Within r²SCAN+rVV10, Cl-covered Pd(100) at a coverage of 13.2 Cl atoms/nm², starting from the clean surface (1.21 nm² supercell) (remark: a rebuilt layer, which a real surface needn't reach; from a provisional projection; its electronic state is in doubt; r2SCAN+rVV10's magnetism here may be an artefact) is found to have an average ICOHP of the intact Pd–Pd back bonds before surface modification, for a lifted surface Pd that binds 4 added Cl of -1.06 eV and an average ICOHP of the intact back bonds to Pd after modification, for a lifted surface Pd atom bonded to 4 added Cl of -0.50 eV.